{"compound": "HfO2", "system": "recoiling O atom, monoclinic baddeleyite structure, axes a < b < c, β = 99°, bonded to 3 Hf, 192-atom cell at 0 K, kicked along [1 -0.98 0.34], 17° from pointing at a bonded neighbour, on a line that passes 0.6 Å from the Hf atom 2.0 Å ahead, one trajectory after a recoil of 42.8 eV", "method": "DFT (r2SCAN)", "remark": "not checked against measurements", "excess energy of the relaxed damaged cell over the undamaged cell [eV]": 5.05}
{"compound": "MoS2", "system": "recoiling Mo atom, 2H polytype, bonded to 6 S, 150-atom cell at 0 K, at r2SCAN+rVV10's lattice, kicked along [1 -0.71 -0.29 -0.73], 24° from pointing at a bonded neighbour, on a line that passes 1.0 Å from the S atom 2.2 Å ahead, one trajectory after a recoil of 20.6 eV", "method": "DFT (r2SCAN)", "remark": "not checked against measurements; run without spin, though a magnetic state lies lower", "excess energy of the relaxed damaged cell over the undamaged cell [eV]": 8.67}
{"compound": "BN", "space_group": "F-43m", "system": "recoiling N atom, bonded to 4 B, 184-atom cell at 0 K, kicked along [-0.2 -1 -0.57], 29° from pointing at a bonded neighbour, on a line that passes 0.8 Å from the B atom 1.4 Å ahead, one trajectory after a recoil of 35.7 eV", "method": "DFT (r2SCAN)", "remark": "not checked against measurements", "excess energy of the relaxed damaged cell over the undamaged cell [eV]": 14.61}
{"compound": "InGaZnO4", "system": "recoiling O atom, layered, Ga/Zn-ordered structure, axes b < a < c, bonded to 3 In and 1 Zn, 182-atom cell at 0 K, kicked along [-0.12 -1 0.98], 48° from pointing at a bonded neighbour, on a line that passes 0.6 Å from the Ga atom 4.5 Å ahead", "method": "r²SCAN molecular dynamics", "remark": "not checked against measurements", "stored defect energy after relaxation (15.7 eV PKA) [eV]": 6.02, "stored defect energy after relaxation (17.2 eV PKA) [eV]": 5.99}
{"compound": "aluminum arsenide", "space_group": "F-43m, #216", "system": "struck Al lattice atom, 17.2 eV transferred to an atom coordinated to 4 As, single event, 144 atoms per cell, 0 K, initial momentum along [1 1 0.17], 28° off the direction to a bonded atom, Al lying 4.0 Å downrange at a lateral offset of 0.5 Å", "method": "DFT (r2SCAN)", "remark": "not checked against measurements", "excess energy of the relaxed damaged cell over the undamaged cell [eV]": 5.43}
{"compound": "silicon carbide", "space_group": "P63mc, #186", "system": "struck C lattice atom, 4H structure, 0 K, supercell of 192 atoms, struck atom 4-fold coordinated by Si on one of the symmetry-distinct sites, initial kinetic energy 32.6 eV, directed ≈3° from [10-10] and 59° from the line to a bonded atom, aimed 0.7 Å wide of the Si atom 3.5 Å down the path, one simulation", "method": "RPBE on r²SCAN geometries", "remark": "not checked against measurements; run without spin, though a magnetic state lies lower", "excess energy of the relaxed damaged cell over the undamaged cell [eV]": 10.99}
{"compound": "antimony telluride", "system": "struck Te lattice atom, quintuple-layer tetradymite, 3 bonded Sb, 140 atoms at 0 K with the r2SCAN+rVV10 lattice, PKA direction roughly 3° from [0001], 53° from pointing at a bonded neighbour, its line passing 2.3 Å from the Te atom 3.8 Å ahead", "method": "r²SCAN molecular dynamics", "remark": "not checked against measurements", "stored defect energy after relaxation (11.9 eV PKA) [eV]": 1.10}
{"compound": "gallium nitride", "space_group": "P63mc, #186", "system": "struck N lattice atom, wurtzite phase, primary knock-on atom with 4 Ga nearest neighbors, 192-atom simulation cell, T = 0 K, initial velocity along [-1 0.57 0.43 0.55], 33° from the vector to a nearest neighbor, aimed 1.1 Å wide of the Ga atom 1.6 Å ahead, one 17.2 eV recoil event", "method": "HSE06 on r²SCAN geometries", "remark": "not checked against measurements", "excess energy of the relaxed damaged cell over the undamaged cell [eV]": 8.05}